With PBEsol on HSE06 geometries, we obtain for the fluorine-vacancy pair (F<sub>O</sub>–V<sub>O</sub>) in α-quartz SiO<sub>2</sub> (charge 0, spin 1/2, about C1 symmetry, nucleus: Si with 3 O at 1.62 to 1.63 Å and 1 Si at 2.40 Å, 2.4 Å from the atom with the most spin) a spin density integrated over the atom's Voronoi cell of 0.110 electrons.